{"compound": "substrate-free ZrO2 film with a thickness of 6 cation layers, cut parallel to the (001) plane of the polar Pca21 crystal", "system": "P ∥ c, 1×2 lateral cell, 2 OH⁻ on the positive end and 2 H⁺ on the negative end, 1 Zr replaced by Ce per 53 Å² cell, dopants in the central layers", "method": "LDA on r2SCAN+rVV10 geometries", "remark": "not checked against measurements", "Ce solution energy with fluorite CeO2 as the Ce source and monoclinic ZrO2 as the sink [eV per Ce]": 0.294}
{"compound": "the gas-phase silylation W(CH3)6 + Si2H6 → W(SiH3)(CH3)5 + SiH3CH3", "method": "ωB97X-D3(BJ)", "change in entropy from reactants to products at 298 K and 1 bar [J/(mol K)]": 5.0, "ΣZPE(products) − ΣZPE(reactants) [kJ mol⁻¹]": 2.7}
{"compound": "monoclinic zirconium(IV) oxide", "space_group": "P2_1/c", "system": "gallium-gallium pair (Ga_Zr–Ga_Zr), charge -2, atom: Ga with 6 O at 1.94 to 2.32 Å, part of the defect", "method": "r2SCAN ΔSCF", "remark": "such values missed their lab check, which had only other elements", "Ga 2p XPS chemical shift vs. Ga on the Zr site (q = -1) [eV]": -0.30, "initial-state component of the Ga 2p XPS chemical shift, referenced to gallium substituting for zirconium in the -1 charge state [eV]": -0.31, "final-state component of the Ga 2p CLS (vs. Ga_Zr with q = -1) [eV]": 0.01}
{"compound": "(110) face of hydroxylated rutile SnO2 (terminal OH: 4.7 nm⁻², bridging OH: 4.7 nm⁻²) with 0.8 OH nm⁻² replaced by Br", "system": "cell area 1.29 nm²", "method": "r2SCAN+rVV10", "remark": "from a provisional projection; sensitive to the slab's thickness", "mean ICOHP per Br–Sn bond, added Br with 1 Sn neighbours [eV]": -4.28, "ICOBI bond index of the Br–Sn bonds, averaged over added Br with Sn coordination number 1": 0.63}
{"compound": "Mn substituting for Si at the (211) twin boundary in C11b MoSi2", "system": "one solute atom per 0.85 nm²", "method": "GGA-PBEsol", "remark": "not checked against measurements", "Rice-Wang change in work of separation per solute atom, solute at its most stable site on either fracture surface (negative if embrittling) [eV]": 0.44}
{"compound": "Si-C bond of Si(OH)3-CF3 cleaved by water in aqueous solution (a cluster model of an as-made or plasma-treated low-k film)", "system": "in neat water with 3 additional explicit waters, associative route", "method": "ωB97M-V/SMD//B3LYP-D4", "remark": "this method missed its lab check", "ΔE_el(separated reactants → reactant complex) [kJ mol⁻¹]": -47.1, "electronic energy ΔE of the first TS (formation of the silicon-oxygen bond) with the isolated reactants as zero [kJ mol⁻¹]": -34.3, "ΔE_el(separated reactants → intermediate adduct) [kJ mol⁻¹]": -44.1, "electronic energy at the second saddle point (breaking Si···C bond, 2 transfers of H) with the separated reactants taken as zero [kJ mol⁻¹]": 34.9, "electronic energy of the post-reaction complex with respect to the separated reactants [kJ mol⁻¹]": -158.1}
{"compound": "amorphous In-Ga-Zn-O (In:Ga:Zn = 1:3:6)", "system": "Zn atom (bonded to 4 O; 3.61 Å from the defect) at an O vacancy holding one H (charge -1; as H on metal; the missing O was bonded to 1 Ga and 3 Zn; nearest metals Ga at 1.8 Å, Zn at 2.0 Å, Zn at 2.0 Å, Zn at 2.6 Å and In at 3.3 Å)", "method": "r²SCAN", "remark": "such values missed their lab check; a learned potential made the glass; it may ionize in a larger cell; metals trap two of the electrons, and in HSE06 such forms are almost never as stable as charge +1", "⁶⁷Zn quadrupolar coupling constant C_Q [MHz]": 22.3, "asymmetry parameter η of the electric field gradient tensor": 0.23}
{"compound": "Si0.5Ge0.5(100)-(2×1) slab whose dimer atoms each carry one H", "system": "In atom (in C2H6In; bonded to 2 C, and to Si of the surface) of the adsorbed product of the step Si-H* + InMe3 → Si-InMe2* + CH4, adsorbate coverage of 0.82 per nm²", "method": "r2SCAN on r2SCAN+rVV10 geometries", "remark": "one random arrangement of the alloy; the product may have lower forms", "initial-state Bader charge of In (no core hole) [e]": 0.97, "Bader charge on core-ionised In, counting the hole's positive charge [e]": 1.14, "extra electrons in the adsorbate's Bader volumes with the core hole relative to the ground state (overestimate of charge transfer)": 0.55}
{"compound": "O vacancy close to the o-Hf0.5Zr0.5O2(100)/a-Al2O3 heterointerface", "system": "interface 1 + 2.1 Å into o-Hf0.5Zr0.5O2, 2 hafnium + 1 zirconium neighbours", "method": "r²SCAN", "remark": "one site in one model; one charge is only metastable; the same calculation in HSE06 missed its lab check", "ε(0/-1) above the valence band of orthorhombic-phase Hf0.5Zr0.5O2 [eV]": 4.66, "ε(0/-2) above the valence band of orthorhombic-phase Hf0.5Zr0.5O2 [eV]": 4.51}
{"compound": "V_O with added H near the a-ZrO2/a-Al2O3 interface", "system": "depth in a-Al2O3 = 0.1 Å, relative to interface 1", "method": "HSE06", "remark": "one site in one model; the glass itself may hold the carrier; this method missed its lab check", "E_t − E_v (0/-1), a-ZrO2 [eV]": 4.65}
{"compound": "hydroxylated hexagonal La2O3(0001) (10.0 OH/nm²)", "system": "Cl atom (in Cl3Zr; bonded to Zr, and to La of the surface; accepting 2 H bonds from O; one of 2 alike) of the adsorbed product of the step O-H* + ZrCl4 → O-ZrCl3* + HCl, adsorbate coverage of 0.83 per nm²", "method": "r2SCAN on r2SCAN+rVV10 geometries", "remark": "one of several forms of this termination; the surface is metastable, as it has a lower form; the product may have lower forms; a little less sure, as it converged slowly", "Bader charge on core-ionised Cl, counting the hole's positive charge [e]": 0.03, "extra electrons in the adsorbate's Bader volumes with the core hole relative to the ground state (overestimate of charge transfer)": 0.21}
{"compound": "bilayer of HfSSe (S-Hf-Se from the bottom) on GaSe midway between AbbA BaC and AbbA CbA stacking", "system": "stacking listed bottom to top, anions in uppercase, layers strained to a common in-plane lattice constant", "method": "HSE06-D3(BJ) on r2SCAN+rVV10 geometries", "remark": "not checked against measurements", "change in electrostatic potential from the bottom vacuum to the top vacuum [mV]": -63.7}